BiY2O2 (space group I4/mmm) (+4.5% axial strain in the [100] direction) was studied in AM05, where its mean density of states in a window of roughly ±0.2 eV centred on EF equals 0.132 states/eV per atom.
wurtzite cadmium(II) selenide (space group P6_3mc) (+0.75% axial strain in the [11-20] direction) was studied in PBEsol, where its E(ε) − E(0) equals 0.208 meV per atom and its applied uniaxial stress (σ > 0 for tension) equals 0.316 GPa.